Computed values

delta-WN, dilute Y atom occupying a W lattice site (Y_W) by r²SCAN -> E_sol at the solubility limit 0.19 eV, volume change ΔV 6.7 Å³ per solute atom
beta-Si3N4, pair made of a Ge atom occupying a Si lattice site and a C atom occupying a N lattice site (Ge_Si–C_N) by HSE (remark: some electrons of C_N–Ge_Si(-3) may be the host's own) -> ε(3-/-) − Ev 5.36 eV, Ec − ε(3-/-) 0.42 eV
Sr2Zr3O8 (C2/m), Li atom occupying a Sr lattice site (Li_Sr) by r2SCAN with HSE06 band edges (remark: further charges may be stable) -> no-phonon line energy for electron trapping by the defect in charge state 0 4.31 eV, relaxation energy E_rel (electron capture, initial charge 0) 1.43 eV, average vibrational quantum for electron capture by a centre of charge 0 49 meV, lower bound on the HR factor for electron capture at charge 0 29.0, classical energy barrier to non-radiative electron capture by the defect in charge state 0 1.44 eV, vertical emission energy for radiative electron capture by the 0 state 2.88 eV
(011) TmNiC2 surface (Amm2), Tm termination above C by r²SCAN -> work function Φ 2.81 eV
wolframite-type ScNbO4 (P2/c), Sc on Nb's site by r2SCAN with HSE06 band edges (remark: further charges may be stable) -> no-phonon line energy for electron trapping by the defect in charge state -1 3.72 eV, relaxation energy E_rel (electron capture, initial charge -1) 1.12 eV, average vibrational quantum for electron capture by a centre of charge -1 57 meV, lower bound on the HR factor for electron capture at charge -1 19.7, classical energy barrier to non-radiative electron capture by the defect in charge state -1 1.50 eV, vertical emission energy for radiative electron capture by the -1 state 2.60 eV
(0001) MgAl2S4 surface (R-3m), S termination above Al by r2SCAN+rVV10 -> surface energy σ 0.12 J/m²
(110) tetragonal zircon BiVO4 surface, 2 O termination above BiV by r²SCAN -> surface energy σ 0.59 J/m²
Si2N2O (Cmc2_1), migration of the Sb interstitial, orthorhombic, 1- charge state by r²SCAN -> E_mig along [0 0 1] 0.80 eV
GaAl3O6 (R-3), N on O's site, site 18f at 0.01 0.71 0.37 by r2SCAN with HSE06 band edges (remark: further charges may be stable) -> ε(2+/3+) − Ev 0.89 eV, Ec − ε(2+/3+) 6.00 eV, ε(0/2+) − Ev 1.31 eV, Ec − ε(0/2+) 5.58 eV, ε(-/0) − Ev 2.78 eV, Ec − ε(-/0) 4.10 eV
(110) V3Fe surface (Pm-3n), V termination above Fe by r²SCAN -> work function Φ 3.92 eV
Ge4TeSe3 (Pmn21), (110) surface, ending in half a plane of Te over Ge, from the bulk band edges by HSE -> valence band maximum below the vacuum level 4.81 eV
Lu0.5Gd1.5O3 (Ia-3), random alloy by r²SCAN -> formation enthalpy -3.75 eV per atom